Computed values

When Ag2SbPS6 (Cm) is calculated with PBE+D3(BJ) (remark: doubtful: the cell and its end members may not have kept one structure), the mixing energy relative to AgPS3 and AgSbS3 in the C2/m structure is -0.218 meV per atom.